Computed values

| compound | functional | remark | d_min(Ir_ads-Ir_surf) [Å] | nearest surface Ir distance from adsorbate C [Å] | maximum Ir-C bond length within the adsorbate [Å] | maximum C-C bond length within the adsorbate [Å] | maximum C-O bond length within the adsorbate [Å] |
|---|---|---|---|---|---|---|---|
| adsorbed Ir(CH₂CHCH₂)(CO)₃ on Ir(111) | rev-vdW-DF2 | a bond is so stretched that an adsorbate may be little more than its pieces; a ligand is bound by another atom than usual; some starts fell apart, so it may be short-lived | 2.68 | 1.95 | 2.26 | 1.43 | 1.24 |